DFT results

With r2SCAN, we obtain for RuNiAl2 in P4/mmm (-3% biaxial strain in the (001) plane, other dimensions held) a density of states within about 0.2 eV of the Fermi energy of 0.317 states/eV per atom and a mean Fermi velocity ⟨v_F⟩ of 5.814 10⁵ m/s.